Calculated properties

Q: What does HSE06 give for LiCeSnBr6 (P-31c)?
A: The sizes of the largest moments within atomic spheres (Ce) is 0.99 μB.

Q: What does HSE06 give for Ag3ZnF8 (Cm)?
A: The sizes of the largest moments within atomic spheres (Ag) is 0.59 μB and the sizes of the largest moments within atomic spheres (F) is 0.13 μB.